First-principles data

Task: estimate the r2SCAN+U result for orthorhombic BaMoO₃ (#20).
Answer: mean phonon frequency ⟨ω⟩ for Ba atoms 87 cm^-1, mean phonon frequency ⟨ω⟩ for Mo atoms 233 cm^-1 and mean phonon frequency ⟨ω⟩ for O atoms 387 cm^-1

Task: estimate the r2SCAN+rVV10 result for tetragonal MgGa₂SnAs₄ (#121).
Answer: mean phonon frequency ⟨ω⟩ for Mg atoms 264 cm^-1, mean phonon frequency ⟨ω⟩ for Ga atoms 166 cm^-1, mean phonon frequency ⟨ω⟩ for Sn atoms 139 cm^-1 and mean phonon frequency ⟨ω⟩ for As atoms 172 cm^-1

Task: estimate the r²SCAN result for Ca3TaN3 (Cmcm).
Answer: mean phonon frequency ⟨ω⟩ for Ca atoms 206 cm^-1, mean phonon frequency ⟨ω⟩ for Ta atoms 159 cm^-1 and mean phonon frequency ⟨ω⟩ for N atoms 430 cm^-1

Q: What does r²SCAN give for monoclinic AgCrZrS₄ (#10)?
A: The mean phonon frequency ⟨ω⟩ for Ag atoms is 64 cm^-1, the mean phonon frequency ⟨ω⟩ for Cr atoms is 209 cm^-1, the mean phonon frequency ⟨ω⟩ for Zr atoms is 148 cm^-1 and the mean phonon frequency ⟨ω⟩ for S atoms is 247 cm^-1.

Q: What does r²SCAN give for tetragonal BaBr₂F₈ (#82)?
A: The mean phonon frequency ⟨ω⟩ for Ba atoms is 85 cm^-1, the mean phonon frequency ⟨ω⟩ for Br atoms is 217 cm^-1 and the mean phonon frequency ⟨ω⟩ for F atoms is 242 cm^-1.

Task: estimate the r²SCAN result for hexagonal FeCoAs (#189).
Answer: phonon band center 191 cm^-1, first-moment Debye temperature 367 K, largest phonon band gap 0 cm^-1, zero-point energy 35.6 meV per atom and specific heat at constant volume at 298 K 0.365 J/g·K

Q: What does r²SCAN give for hexagonal SrGaSbO (#186)?
A: The mean phonon frequency ⟨ω⟩ for Sr atoms is 118 cm^-1, the mean phonon frequency ⟨ω⟩ for Ga atoms is 184 cm^-1, the mean phonon frequency ⟨ω⟩ for Sb atoms is 121 cm^-1 and the mean phonon frequency ⟨ω⟩ for O atoms is 356 cm^-1.

Task: estimate the r²SCAN result for Chevrel-phase Mo₃S₄.
Answer: mean phonon frequency ⟨ω⟩ for Mo atoms 197 cm^-1 and mean phonon frequency ⟨ω⟩ for S atoms 287 cm^-1

Task: estimate the r²SCAN result for orthorhombic NaLuSiO₄ (#62).
Answer: mean phonon frequency ⟨ω⟩ for Na atoms 213 cm^-1, mean phonon frequency ⟨ω⟩ for Lu atoms 138 cm^-1, mean phonon frequency ⟨ω⟩ for Si atoms 588 cm^-1 and mean phonon frequency ⟨ω⟩ for O atoms 481 cm^-1

Q: What does r2SCAN+U give for LTT Pr₂NiO₄?
A: The mean phonon frequency ⟨ω⟩ for Pr atoms is 138 cm^-1, the mean phonon frequency ⟨ω⟩ for Ni atoms is 253 cm^-1 and the mean phonon frequency ⟨ω⟩ for O atoms is 373 cm^-1.

Q: What does r²SCAN give for tetragonal Li₅Pt₂H₉ (#140)?
A: The mean phonon frequency ⟨ω⟩ for Li atoms is 276 cm^-1, the mean phonon frequency ⟨ω⟩ for Pt atoms is 98 cm^-1 and the mean phonon frequency ⟨ω⟩ for H atoms is 1070 cm^-1.

Task: estimate the r2SCAN+rVV10 result for cubic Na₆CaI₈ (#225).
Answer: mean phonon frequency ⟨ω⟩ for Na atoms 131 cm^-1, mean phonon frequency ⟨ω⟩ for Ca atoms 163 cm^-1 and mean phonon frequency ⟨ω⟩ for I atoms 65 cm^-1

Task: estimate the r2SCAN+rVV10 result for orthorhombic CdZn₄Te₄Se (#44).
Answer: mean phonon frequency ⟨ω⟩ for Cd atoms 99 cm^-1, mean phonon frequency ⟨ω⟩ for Zn atoms 140 cm^-1, mean phonon frequency ⟨ω⟩ for Te atoms 116 cm^-1 and mean phonon frequency ⟨ω⟩ for Se atoms 153 cm^-1

Task: estimate the r²SCAN result for rhombohedral NaSr₃PdO₆ (#167).
Answer: phonon band center 283 cm^-1, first-moment Debye temperature 543 K, largest phonon band gap 14 cm^-1, zero-point energy 52.6 meV per atom and specific heat at constant volume at 298 K 0.471 J/g·K

Task: estimate the r²SCAN result for tetragonal Y₂O₂(SeO₄) (#142).
Answer: mean phonon frequency ⟨ω⟩ for Y atoms 187 cm^-1, mean phonon frequency ⟨ω⟩ for Se atoms 338 cm^-1 and mean phonon frequency ⟨ω⟩ for O atoms 450 cm^-1

Q: What does r2SCAN+rVV10 give for rhombohedral Ca₆N₂Te₃ (#167)?
A: The mean phonon frequency ⟨ω⟩ for Ca atoms is 187 cm^-1, the mean phonon frequency ⟨ω⟩ for N atoms is 381 cm^-1 and the mean phonon frequency ⟨ω⟩ for Te atoms is 94 cm^-1.